DFT results

Calculations on the (010) surface of rubidium cadmium zinc sulfide (Rb₂CdZn₂S₄) (space group #12) (thickness t = 7.7 Å) with PET-OMat-S+D3(BJ) (machine-learned potential) yield a γ_surf of 0.65 J/m2. Calculations on the (001) surface of Rb2Te5 (space group C2/m) (15.3 Å film) with r²SCAN yield a γ_surf of 0.18 J/m2. With HSE, we obtain for the (110) surface of Y3PdAg2 (space group P4/mmm) (7.5 Å film) (remark: doubtful: it includes the strain energy of another functional's geometry) a γ_surf of 1.04 J/m2. With GGA-PBEsol, we obtain for the (112̄0) surface of magnesium bismuth nitride (Mg₂BiN) (space group #166) (thickness t = 4.9 Å) a γ_surf of 1.18 J/m2. Calculations on the (11-20) surface of BaMgZn2Ga2 (space group P-3m1) (8.8 Å film) with r2SCAN+SOC yield a γ_surf of 0.76 J/m2. Calculations on the (101̄0) surface of intermetallic Hf₂TiAl₃ (space group #194) (thickness t = 13.9 Å) with GGA-PBEsol yield a γ_surf of 1.81 J/m2. With r2SCAN+D3(BJ), we obtain for the (001) surface of CaTiF6 (space group Fm-3m) (12.3 Å film) a γ_surf of 0.38 J/m2. Calculations on the (112̄0) surface of Ta₄GaGeC₂ (space group #187) (thickness t = 4.7 Å) with r²SCAN yield a γ_surf of 2.45 J/m2.